Computed values

tetragonal Ba1 Sb1 Sr1 (No. 129) was studied in r²SCAN+rVV10, where its volume equals 40.1 Å³/atom.